1. HfPtS₂Te₂, atomically thin sheet: LDA (remark: doubtful) WF 4.7 eV
2. MoSnSe₄, atomically thin sheet: rSCAN WF 5.6 eV
3. Nb₂MoWS₈, atomically thin sheet: PBE WF 6.0 eV
4. molybdenum disulfide, atomically thin sheet, keeping the VS₂ lattice: PBE WF 5.1 eV